Calculated properties

B2 PdAl, -0.8% biaxial strain in the (001) plane by LAK (remark: doubtful: the k-mesh, or the interpolation on it, may be too coarse) => volume 14.7 Å³ per atom
Ni2CoAl4 [R-3m] by DFT-PBEsol => volume 14.3 Å³ per atom